Simulation summary

| crystal | symmetry | method | remark | result |
|---|---|---|---|---|
| mercuric silicofluoride | R-3 | HSE06 hybrid DFT | doubtful | harmonic average of the effective mass of holes over crystal directions 2.838 mₑ |
| Ba1 Na4 Sb2 | R-3m | WC | - | harmonic average of the effective mass of holes over crystal directions 0.502 mₑ |
| Ca2Br3F | Pn-3m | r2SCAN meta-GGA | - | harmonic average of the effective mass of holes over crystal directions 0.724 mₑ; ω_max(Γ) of the simulation cell 243.2 1/cm |
| Hf3 S1 Se5 | P3m1 | rVV10 | - | harmonic average of the effective mass of holes over crystal directions 0.263 mₑ |
| CaPb3F8 | Pm-3m | DFT (PBEsol) | doubtful | harmonic average of the effective mass of holes over crystal directions 2.399 mₑ |
| ordered Ga2Se1.5Te1.5 | Cm | r²SCAN+D3(BJ) | - | harmonic average of the effective mass of holes over crystal directions 0.280 mₑ |
| Br5 Sb1 Sr4 | C2/m | r2SCAN meta-GGA | - | harmonic average of the effective mass of holes over crystal directions 0.637 mₑ |
| CuAlSTe | I212121 | DFT-LDA | - | harmonic average of the effective mass of holes over crystal directions 0.312 mₑ |